Simulation summary

* chalcopyrite copper gallium ditelluride in I-42d, No. 122, silver on the copper site (Ag_{Cu}), dopant: Ag, 10%: sX-LDA calculated widest band gap in the vicinity of the Fermi level 1.375 eV, calculated occupied-unoccupied gap 1.375 eV; vs measured: undoped CuGaTe2 (chalcopyrite, I-42d): band gap 1.23 eV
* BaCrP₂O₇ in P-1, No. 2: hybrid DFT (HSE06) calculated widest band gap in the vicinity of the Fermi level 4.354 eV, calculated occupied-unoccupied gap 4.354 eV, max. atomic spin moment m_s 3.339 Bohr magnetons
* InAl₂NP₂ in I-4m2, No. 119, neutral antisite aluminum on the phosphorus sublattice (Al_{P}), 30-atom simulation cell: DSH calculated widest band gap in the vicinity of the Fermi level 0.696 eV, calculated occupied-unoccupied gap 0.505 eV
* CdHg₂Te₃ in P3m1, No. 156, neutral mercury-site vacancy (V_{Hg}) (site 1 of 4), 36-atom simulation cell: hybrid DFT (HSE06) calculated widest band gap in the vicinity of the Fermi level 0.403 eV, calculated occupied-unoccupied gap 0.000 eV
* La3MnAlS7 in P63, Zn substituting for Mn, 1 in 4: hybrid DFT (HSE06) (remark: not the ground state) calculated widest band gap in the vicinity of the Fermi level 2.839 eV, calculated occupied-unoccupied gap 2.839 eV, total magnetic moment per cell 15 Bohr magnetons, max. atomic spin moment m_s 4.499 Bohr magnetons
* VP₂O₇ in P1, No. 1, chlorine on the oxygen site (Cl_{O}) (site 2 of 4), substituted fraction x = 1/28: hybrid DFT (HSE06) calculated widest band gap in the vicinity of the Fermi level 2.615 eV, calculated occupied-unoccupied gap 2.615 eV, total magnetic moment per cell 5 Bohr magnetons, max. atomic spin moment m_s 1.518 Bohr magnetons
* cubic gadolinium sesquioxide: DD-PBE0 calculated widest band gap in the vicinity of the Fermi level 5.535 eV, calculated occupied-unoccupied gap 5.535 eV, max. atomic spin moment m_s 6.838 Bohr magnetons; vs measured: band gap 5.3 eV (approximate)
* Pb2GeBr6 in P-31m: hybrid DFT (HSE06) calculated widest band gap in the vicinity of the Fermi level 2.981 eV, calculated occupied-unoccupied gap 2.981 eV
* CdZnS₂ in P3m1, No. 156, neutral cadmium-site vacancy (V_{Cd}) (site 3 of 3), 36-atom simulation cell: DFT (PBEsol) (remark: doubtful: the moment doesn't fit the electron count, so bands are partly filled on this k-mesh) calculated widest band gap in the vicinity of the Fermi level 1.155 eV, calculated occupied-unoccupied gap 0.000 eV
* Pb₄SSeTe₂ in R-3m, No. 166, neutral selenium-site vacancy (V_{Se}), 32-atom simulation cell: hybrid DFT (HSE06) calculated widest band gap in the vicinity of the Fermi level 0.263 eV, calculated occupied-unoccupied gap 0.263 eV
* FeB₂O₄ in C2/c, No. 15, neutral antisite boron on the iron sublattice (B_{Fe}), 28-atom simulation cell: LC-ωPBE (remark: not the ground state) calculated widest band gap in the vicinity of the Fermi level 8.434 eV, calculated occupied-unoccupied gap 8.434 eV, total magnetic moment per cell 11 Bohr magnetons, max. atomic spin moment m_s 3.582 Bohr magnetons
* NaFeS₂O₈ in C2/m, No. 12: MS-PBEl (remark: not the ground state) calculated widest band gap in the vicinity of the Fermi level 1.378 eV, calculated occupied-unoccupied gap 1.378 eV
* cubic perovskite strontium metasilicate, niobium on the silicon site (Nb_{Si}), dopant: Nb, 25%: DFT-LDA calculated widest band gap in the vicinity of the Fermi level 2.942 eV, calculated occupied-unoccupied gap 0.000 eV
* CsRbSn₂O₃ in R-3m, No. 166, neutral rubidium-site vacancy (V_{Rb}), 28-atom simulation cell: DFT-LDA calculated widest band gap in the vicinity of the Fermi level 1.232 eV, calculated occupied-unoccupied gap 0.000 eV
* LiSc₂BiO₆ in R3, No. 146, neutral bismuth-site vacancy (V_{Bi}), 40-atom simulation cell: hybrid DFT (HSE06) calculated widest band gap in the vicinity of the Fermi level 1.503 eV, calculated occupied-unoccupied gap 1.503 eV, total magnetic moment per cell 5 Bohr magnetons, max. atomic spin moment m_s 0.808 Bohr magnetons
* nickel metasilicate in C2/c, No. 15, neutral oxygen-site vacancy (V_{O}) (site 1 of 3), 40-atom simulation cell: DD-RSH-CAM (remark: doubtful: the run may have ended in a false, metastable or unconverged electronic or spin state) calculated widest band gap in the vicinity of the Fermi level 5.494 eV, calculated occupied-unoccupied gap 5.494 eV, total magnetic moment per cell 14 Bohr magnetons